DFT results

GaAs/Al0.25Ga0.75P on GaAs0.8125P0.1875(001) by HSE06 + SOC -> CBO (Al₀.₂₅Ga₀.₇₅P − GaAs) -0.049 eV, VBO (GaAs − Al₀.₂₅Ga₀.₇₅P) 0.514 eV, calculated bandgap of GaAs 1.348 eV, calculated bandgap of Al₀.₂₅Ga₀.₇₅P 1.813 eV
interface of In₀.₃₁₂₅Al₀.₆₈₇₅N with Al₀.₅Ga₀.₅N grown on GaN(0001) by HSE06 + SOC -> CBO (Al₀.₅Ga₀.₅N − In₀.₃₁₂₅Al₀.₆₈₇₅N) 0.803 eV, calculated bandgap of In₀.₃₁₂₅Al₀.₆₈₇₅N 2.908 eV, calculated bandgap of Al₀.₅Ga₀.₅N 4.121 eV
interface of Al₀.₅₆₂₅Ga₀.₄₃₇₅As₀.₁₈₇₅P₀.₈₁₂₅ with In₀.₁₈₇₅Al₀.₃₇₅Ga₀.₄₃₇₅P grown on GaAs(001) by HSE06 + SOC -> CBO (In₀.₁₈₇₅Al₀.₃₇₅Ga₀.₄₃₇₅P − Al₀.₅₆₂₅Ga₀.₄₃₇₅As₀.₁₈₇₅P₀.₈₁₂₅) 0.109 eV, VBO (Al₀.₅₆₂₅Ga₀.₄₃₇₅As₀.₁₈₇₅P₀.₈₁₂₅ − In₀.₁₈₇₅Al₀.₃₇₅Ga₀.₄₃₇₅P) 0.037 eV, calculated bandgap of Al₀.₅₆₂₅Ga₀.₄₃₇₅As₀.₁₈₇₅P₀.₈₁₂₅ 1.825 eV, calculated bandgap of In₀.₁₈₇₅Al₀.₃₇₅Ga₀.₄₃₇₅P 1.971 eV
interface of K₀.₅Ag₀.₅NbO₃ with strontium zirconate grown on KTaO₃(001) by a dielectric-dependent hybrid + SOC (remark: this method failed a lab check: barrier for electrons) -> CBO (SrZrO₃ − K₀.₅Ag₀.₅NbO₃) 2.454 eV
interface of ZnS₀.₀₆₂₅Te₀.₉₃₇₅ with CdS₀.₆₈₇₅Te₀.₃₁₂₅ grown on ZnTe(001) by HSE06 + SOC -> CBO (CdS₀.₆₈₇₅Te₀.₃₁₂₅ − ZnS₀.₀₆₂₅Te₀.₉₃₇₅) -1.092 eV, VBO (ZnS₀.₀₆₂₅Te₀.₉₃₇₅ − CdS₀.₆₈₇₅Te₀.₃₁₂₅) 0.508 eV, calculated bandgap of ZnS₀.₀₆₂₅Te₀.₉₃₇₅ 1.888 eV, calculated bandgap of CdS₀.₆₈₇₅Te₀.₃₁₂₅ 1.304 eV
interface of Al₀.₇₅Ga₀.₂₅As₀.₃₇₅Sb₀.₆₂₅ with GaAs₀.₇₅Sb₀.₂₅ grown on InP(001) by HSE06 + SOC -> CBO (GaAs₀.₇₅Sb₀.₂₅ − Al₀.₇₅Ga₀.₂₅As₀.₃₇₅Sb₀.₆₂₅) -0.685 eV, VBO (Al₀.₇₅Ga₀.₂₅As₀.₃₇₅Sb₀.₆₂₅ − GaAs₀.₇₅Sb₀.₂₅) -0.124 eV, calculated bandgap of Al₀.₇₅Ga₀.₂₅As₀.₃₇₅Sb₀.₆₂₅ 1.409 eV, calculated bandgap of GaAs₀.₇₅Sb₀.₂₅ 0.600 eV
interface of Cd₀.₃₇₅Mg₀.₆₂₅S₀.₁₂₅Te₀.₈₇₅ with Hg₀.₅₆₂₅Mg₀.₄₃₇₅Te grown on CdTe(001) by HSE06 + SOC -> CBO (Hg₀.₅₆₂₅Mg₀.₄₃₇₅Te − Cd₀.₃₇₅Mg₀.₆₂₅S₀.₁₂₅Te₀.₈₇₅) -0.674 eV, VBO (Cd₀.₃₇₅Mg₀.₆₂₅S₀.₁₂₅Te₀.₈₇₅ − Hg₀.₅₆₂₅Mg₀.₄₃₇₅Te) -0.376 eV, calculated bandgap of Cd₀.₃₇₅Mg₀.₆₂₅S₀.₁₂₅Te₀.₈₇₅ 2.019 eV, calculated bandgap of Hg₀.₅₆₂₅Mg₀.₄₃₇₅Te 0.968 eV
Zn0.25Cd0.75S/Zn0.25Cd0.375Mg0.375S on Zn0.25Cd0.75S(001) by HSE06 + SOC -> CBO (Zn₀.₂₅Cd₀.₃₇₅Mg₀.₃₇₅S − Zn₀.₂₅Cd₀.₇₅S) 0.499 eV, VBO (Zn₀.₂₅Cd₀.₇₅S − Zn₀.₂₅Cd₀.₃₇₅Mg₀.₃₇₅S) 0.211 eV, calculated bandgap of Zn₀.₂₅Cd₀.₇₅S 2.310 eV, calculated bandgap of Zn₀.₂₅Cd₀.₃₇₅Mg₀.₃₇₅S 3.020 eV
interface of yttrium scandate with Ba₀.₅Sr₀.₅GeO₃ grown on SrTiO₃(001) by a dielectric-dependent hybrid + SOC (remark: this method failed a lab check: barrier for electrons) -> CBO (Ba₀.₅Sr₀.₅GeO₃ − YScO₃) -5.192 eV
interface of β-AlIn₀.₅Ga₀.₅O₃ with β-Al₁.₅In₀.₅O₃ grown on β-AlIn₀.₅Ga₀.₅O₃(010) by a dielectric-dependent hybrid + SOC -> CBO (β-Al₁.₅In₀.₅O₃ − β-AlIn₀.₅Ga₀.₅O₃) 0.728 eV, calculated bandgap of β-AlIn₀.₅Ga₀.₅O₃ 5.136 eV, calculated bandgap of β-Al₁.₅In₀.₅O₃ 6.024 eV
interface of In₀.₈₁₂₅Al₀.₁₈₇₅As with AlAs₀.₅₆₂₅Sb₀.₄₃₇₅ grown on InP(001) by HSE06 + SOC -> CBO (AlAs₀.₅₆₂₅Sb₀.₄₃₇₅ − In₀.₈₁₂₅Al₀.₁₈₇₅As) 0.752 eV, VBO (In₀.₈₁₂₅Al₀.₁₈₇₅As − AlAs₀.₅₆₂₅Sb₀.₄₃₇₅) 0.049 eV, calculated bandgap of In₀.₈₁₂₅Al₀.₁₈₇₅As 0.751 eV, calculated bandgap of AlAs₀.₅₆₂₅Sb₀.₄₃₇₅ 1.553 eV
interface of Cd₀.₉₃₇₅Mg₀.₀₆₂₅Se with indium arsenide grown on InAs(110) by HSE06 + SOC (remark: this method failed a lab check: barrier for electrons) -> CBO (InAs − Cd₀.₉₃₇₅Mg₀.₀₆₂₅Se) -0.310 eV
interface of silver niobate with strontium titanate grown on SrTiO₃(001) by a dielectric-dependent hybrid + SOC (remark: this method failed a lab check: barrier for electrons) -> CBO (SrTiO₃ − AgNbO₃) 0.667 eV
interface of AlAs₀.₃₁₂₅P₀.₆₈₇₅ with gallium arsenide grown on GaAs(001) by HSE06 + SOC -> CBO (GaAs − AlAs₀.₃₁₂₅P₀.₆₈₇₅) 0.220 eV, VBO (AlAs₀.₃₁₂₅P₀.₆₈₇₅ − GaAs) -0.796 eV, calculated bandgap of AlAs₀.₃₁₂₅P₀.₆₈₇₅ 1.880 eV, calculated bandgap of GaAs 1.304 eV
interface of Zn₀.₈₁₂₅Mg₀.₁₈₇₅Se with zinc selenide grown on GaAs(001) by HSE06 + SOC -> CBO (ZnSe − Zn₀.₈₁₂₅Mg₀.₁₈₇₅Se) -0.034 eV, VBO (Zn₀.₈₁₂₅Mg₀.₁₈₇₅Se − ZnSe) -0.137 eV, calculated bandgap of Zn₀.₈₁₂₅Mg₀.₁₈₇₅Se 2.490 eV, calculated bandgap of ZnSe 2.318 eV
In0.375Ga0.625As/AlAs0.375Sb0.625 on InP(001) by HSE06 + SOC -> CBO (AlAs₀.₃₇₅Sb₀.₆₂₅ − In₀.₃₇₅Ga₀.₆₂₅As) 0.881 eV, VBO (In₀.₃₇₅Ga₀.₆₂₅As − AlAs₀.₃₇₅Sb₀.₆₂₅) -0.069 eV, calculated bandgap of In₀.₃₇₅Ga₀.₆₂₅As 0.602 eV, calculated bandgap of AlAs₀.₃₇₅Sb₀.₆₂₅ 1.414 eV
interface of MgS₀.₈₁₂₅Se₀.₀₆₂₅Te₀.₁₂₅ with Al₀.₂₅Ga₀.₇₅As grown on GaAs(110) by HSE06 + SOC (remark: this method failed a lab check: barrier for electrons) -> CBO (Al₀.₂₅Ga₀.₇₅As − MgS₀.₈₁₂₅Se₀.₀₆₂₅Te₀.₁₂₅) -0.249 eV
interface of cadmium telluride with Hg₀.₄₃₇₅Cd₀.₅₆₂₅S₀.₃₇₅Te₀.₆₂₅ grown on CdTe(001) by HSE06 + SOC -> CBO (Hg₀.₄₃₇₅Cd₀.₅₆₂₅S₀.₃₇₅Te₀.₆₂₅ − CdTe) -0.747 eV, VBO (CdTe − Hg₀.₄₃₇₅Cd₀.₅₆₂₅S₀.₃₇₅Te₀.₆₂₅) -0.109 eV, calculated bandgap of CdTe 1.266 eV, calculated bandgap of Hg₀.₄₃₇₅Cd₀.₅₆₂₅S₀.₃₇₅Te₀.₆₂₅ 0.411 eV
interface of In₀.₆₈₇₅Al₀.₃₁₂₅P with In₀.₅₆₂₅Al₀.₄₃₇₅As grown on InP(001) by HSE06 + SOC -> CBO (In₀.₅₆₂₅Al₀.₄₃₇₅As − In₀.₆₈₇₅Al₀.₃₁₂₅P) -0.273 eV, VBO (In₀.₆₈₇₅Al₀.₃₁₂₅P − In₀.₅₆₂₅Al₀.₄₃₇₅As) -0.269 eV, calculated bandgap of In₀.₆₈₇₅Al₀.₃₁₂₅P 1.835 eV, calculated bandgap of In₀.₅₆₂₅Al₀.₄₃₇₅As 1.293 eV
interface of InAs₀.₃₁₂₅P₀.₆₈₇₅ with In₀.₆₈₇₅Ga₀.₃₁₂₅As grown on In₀.₆₈₇₅Ga₀.₃₁₂₅As(001) by HSE06 + SOC -> CBO (In₀.₆₈₇₅Ga₀.₃₁₂₅As − InAs₀.₃₁₂₅P₀.₆₈₇₅) -0.276 eV, VBO (InAs₀.₃₁₂₅P₀.₆₈₇₅ − In₀.₆₈₇₅Ga₀.₃₁₂₅As) -0.271 eV, calculated bandgap of InAs₀.₃₁₂₅P₀.₆₈₇₅ 1.004 eV, calculated bandgap of In₀.₆₈₇₅Ga₀.₃₁₂₅As 0.457 eV
interface of strontium hafnate with lanthanum scandate grown on KNbO₃(001) by a dielectric-dependent hybrid + SOC (remark: this method failed a lab check: barrier for electrons) -> CBO (LaScO₃ − SrHfO₃) 0.419 eV
ZnTe/CdSe on InP(001) by HSE06 + SOC -> CBO (CdSe − ZnTe) -1.609 eV, VBO (ZnTe − CdSe) 0.892 eV, calculated bandgap of ZnTe 2.021 eV, calculated bandgap of CdSe 1.304 eV; vs experiment: the interface of ZnTe with CdSe: conduction band offset 1.35 eV (ZnTe's edge is the higher, film), valence band offset 0.7 eV (ZnTe's edge is the higher, derived from conduction offset and gaps)
interface of InAs₀.₈₁₂₅Sb₀.₁₈₇₅ with AlAs₀.₀₆₂₅Sb₀.₉₃₇₅ grown on InAs(001) by HSE06 + SOC -> CBO (AlAs₀.₀₆₂₅Sb₀.₉₃₇₅ − InAs₀.₈₁₂₅Sb₀.₁₈₇₅) 1.309 eV, VBO (InAs₀.₈₁₂₅Sb₀.₁₈₇₅ − AlAs₀.₀₆₂₅Sb₀.₉₃₇₅) 0.044 eV, calculated bandgap of InAs₀.₈₁₂₅Sb₀.₁₈₇₅ 0.112 eV, calculated bandgap of AlAs₀.₀₆₂₅Sb₀.₉₃₇₅ 1.465 eV
interface of In₀.₆₂₅Ga₀.₃₇₅As₀.₅₆₂₅Sb₀.₄₃₇₅ with aluminum antimonide grown on GaSb(001) by HSE06 + SOC -> CBO (AlSb − In₀.₆₂₅Ga₀.₃₇₅As₀.₅₆₂₅Sb₀.₄₃₇₅) 1.085 eV, VBO (In₀.₆₂₅Ga₀.₃₇₅As₀.₅₆₂₅Sb₀.₄₃₇₅ − AlSb) 0.163 eV, calculated bandgap of In₀.₆₂₅Ga₀.₃₇₅As₀.₅₆₂₅Sb₀.₄₃₇₅ 0.207 eV, calculated bandgap of AlSb 1.456 eV